DFT results

r2SCAN+rVV10 with HSE06 band edges gives 1L platinum ditelluride on a Ti2CCl2 electrode (remark: this method failed a lab check: a barrier's change between two contacts, against spectra) an n-type Schottky barrier height of 0.893 eV and a p-type Schottky barrier height of -0.242 eV.
r²SCAN predicts that Mg3Ir on amorphous HfO2 (remark: a learned potential made the glass; this method failed a lab check: effective work function on HfO₂) has an effective workfunction Φ_eff of 3.31 eV.